HSE06 ΔSCF on r²SCAN geometries run on AlN, defect pair of a H interstitial and Li replacing Al, charge -1, atom: Li with 1 H at 1.76 Å, 4 N at 1.92 to 2.36 Å and 3 Al at 2.56 to 2.57 Å, part of the defect (remark: such values missed their lab check, which had only other elements) finished: Li 1s binding energy minus that of lithium substituting for aluminum in charge state -2 = 0.92 eV